Task: estimate the LAK on r2SCAN geometries result for an O atom (of a hydroxyl; neighbours Ga at 1.96 Å (which has 4 O), Zn at 2.03 Å (4 O), In at 2.48 Å (5 O); H at 0.983 Å; 0.98 Å from the defect) at interstitial H (charge -1; as a hydroxyl; nearest metals Zn at 2.3 Å, Ga at 2.4 Å, Zn at 2.6 Å, Ga at 2.7 Å and Zn at 2.7 Å) in amorphous InGaZnO4 (remark: such values missed their lab check; a learned potential made the glass; the structure isn't a minimum in HSE06; it may ionize in a larger cell; metals trap two of the electrons, and in HSE06 such forms are almost never as stable as charge +1; includes a lasting rearrangement of the glass).
Answer: C_Q (e²qQ/h) of ¹⁷O -5.41 MHz and η (EFG) 0.31